Simulation summary

rhombohedral Cl₆InLi₂Na in R3, #146
functional: r2SCAN
lowest ω_opt(Γ) (< 0 if imaginary): 88.66 cm^-1
orientationally averaged electronic relative permittivity εr,∞: 2.887
n_avg (long-wavelength limit, mean over directions): 1.699
double refraction (ne − no): -0.007